Task: estimate the rev-vdW-DF2 result for Ta<sub>2</sub>Pt<sub>3</sub>S<sub>4</sub>Se<sub>6</sub> (space group P3m1).
Answer: average volume per atom 21.0 A^3/atom

Q: What does PBEsol give for HfZrSi4C6 (space group Cm) (-1% biaxial strain in the (001) plane)?
A: The CBM effective mass is 0.31 m₀.

Task: estimate the HSE06 result for SrScAg<sub>2</sub>Ga<sub>2</sub> (space group P-3m1).
Answer: average volume per atom 22.5 A^3/atom

Q: What does optB88-vdW give for VCu<sub>6</sub>In (space group P4/mmm) (lattice fixed to that of VPd<sub>6</sub>In)?
A: The net magnetization is 0.32 μB/atom.

Q: What does HSE06 give for Sn<sub>5</sub>SiGe<sub>6</sub> (space group P3m1) ((0001) in-plane biaxial strain of -3%)?
A: The computed band gap is 0.00 eV.

Q: What does r2SCAN give for In<sub>7</sub>Pb<sub>5</sub> (space group Pmm2) (biaxially strained by +2.25% in the (001) plane, cell otherwise fixed)?
A: The average nearest-neighbor distance is 3.398 Å, the minimum distance from In to its nearest neighbors is 3.368 Å and the distance from In to its farthest first-shell neighbor is 3.792 Å.

Q: What does r2SCAN give for Ag<sub>9</sub>Cu (space group C2/m)?
A: The lattice parameter a is 20.28 Å, the b-axis lattice constant is 2.865 Å, the c is 5.831 Å, the D<sub>calc</sub> is 10.24 g/cm³, the average nearest-neighbor distance is 2.816 Å and the angle between the a and c axes of the conventional cell is 98.30 degrees.

Q: What does HSE06 give for RbAlSe<sub>2</sub>O<sub>8</sub> (space group P-3m1) (under 12 GPa)?
A: The computed min. direct gap is 5.565 eV.

Q: What does PET-OMat-S (machine-learned potential) give for BaB2O4 (space group R3c) (+2% uniaxial strain along [0001], other dimensions held)?
A: The energy difference ΔE with respect to the unstrained lattice is 0.796 meV atom⁻¹ and the stress along the uniaxial loading direction (positive for tension) is 0.842 GPa.

Task: estimate the PBEsol result for Ni<sub>2</sub>AgAuSe<sub>8</sub> (space group C2/m).
Answer: mean density of states in a window of roughly ±0.4 eV centred on E<sub>F</sub> 0.469 states/eV per atom

Task: estimate the PBEsol result for NbCu<sub>7</sub> (space group Fm-3m) ((001) in-plane biaxial strain of -0.8%).
Answer: D<sub>calc</sub> 9.033 g/cm³, average nearest-neighbor distance 2.578 Å, minimum distance from Cu to its nearest neighbors 2.578 Å, distance from Cu to its farthest first-shell neighbor 2.604 Å and ε<sub>⊥</sub> (normal to the (001) plane) 1.129 %

Q: What does PBEsol give for Rh<sub>3</sub>NiGa<sub>2</sub> (space group P-3m1)?
A: The formation energy per atom is -0.49 eV/atom.